- NaNbS2 (P-6m2), -3% biaxial strain in the (0001) plane, other dimensions held: HSE (remark: doubtful) hole effective mass (harmonic mean over directions) 0.650 mₑ